Simulation summary

We ran r2SCAN+rVV10 on RbAgZrTe3 [No. 11] and found that its EFG V_zz (Rb) is -1.80 ×10²¹ V/m², its quadrupole asymmetry parameter for rubidium is 0.24, its unsigned quadrupole coupling constant (QCC) of Rb is 5.80 MHz, its highest zero-field quadrupole resonance frequency of the Rb nuclei is 2.93 MHz, its EFG V_zz (Ag) is 0.91 ×10²¹ V/m² and its quadrupole asymmetry parameter for silver is 0.82. When Pt2CrSe6 [No. 12] is calculated with r2SCAN+rVV10, the magnetisation μ_0M is 0.16 T and the spin polarisation P(E_F) is 28 %. When Sn-119 Moessbauer spectrometry of K2Zn3SnAs4 [No. 8] is calculated with r2SCAN+rVV10, the Sn isomer shift relative to CaSnO3 or SnO2 is 1.77 mm/s, the Sn quadrupole splitting is 0.37 mm/s, the EFG V_zz (Sn) is -4.33 ×10²¹ V/m² and the quadrupole asymmetry parameter for tin is 0.36. We ran r2SCAN+rVV10 shifted to the HSE06 gap on PaP2S6 [P42/m] and found that its theoretical blueshift of the absorption onset from the bandgap is 0.00 eV, its absorption threshold for vertical transitions at α = 10 μm⁻¹ is 4.38 eV, its α_dir(589 nm) is 0.00 per μm and its theoretical maximum power conversion efficiency of a 0.5 μm thick solar cell from direct absorption is 12.2 %. When Rb4KAg3F12 [No. 139] is calculated with r²SCAN, the m_e* (∥ ab) is 1.3 m0 and the effective mass of electrons along the crystallographic c axis is 1.2 m0. When Ag8In [No. 139] is calculated with r²SCAN (remark: metallic, and in good metals electrons carry most of the heat), the K/G is 3.58, the longitudinal wave velocity is 3.66 km/s, the transverse sound velocity is 1.65 km/s, the average sound speed v_avg is 1.86 km/s, the Debye temperature θ_D is 212 K and the κ_min is 0.57 W/(m·K). When Ba3In2(HPO3)6 [R-3] is calculated with r²SCAN, the CBM effective mass is 1.00 m0. We ran r2SCAN+rVV10 on C3H5F5N2O2V2 [P21] and found that its conduction-band mass along the layers is 8.2 m0, its m*_DOS (electrons) is 12 m0, its effective density of states at the conduction band edge at 300 K is 1e+21 cm⁻³, its separation between the lowest conduction band and the next one of the same spin is 0.00 eV, its ΔE from CBM to opposite-spin CBM is 0.04 eV and its hole DOS mass m_dh is 19 m0. We ran r²SCAN on Ag6Ga2Al3 [No. 166] and found that its ω_p is 7.41 eV, its r.m.s. Fermi speed is 10.7 ×10⁵ m/s, its product of electrical resistivity ρ and carrier mean free path λ is 10.0 ×10⁻¹⁶ Ω m², its lowest Drude plasma frequency is 5.93 eV, its plasma frequency along the direction where it is highest is 8.04 eV and its resistivity × MFP along the best axis is 8.39 ×10⁻¹⁶ Ω m². When Ba2TaO3N [Immm] is calculated with r²SCAN, the formation energy is -2.71 eV/atom. We ran r2SCAN+U shifted to the HSE06 gap on ZnMn2O4 [I41/amd] and found that its n_o(589 nm) is 2.29 and its n_c(589 nm) is 2.02. Experiment gives it a refractive index of 2.35 (hetaerolite, at 589 nm, in the basal plane) and a refractive index of 2.14 (hetaerolite, at 589 nm, along c). When YFe2Ga [No. 51] is calculated with r²SCAN, the fractional change in magnetic moment per fractional change in volume is 0.75 and the bulk modulus of elasticity is 89.1 GPa.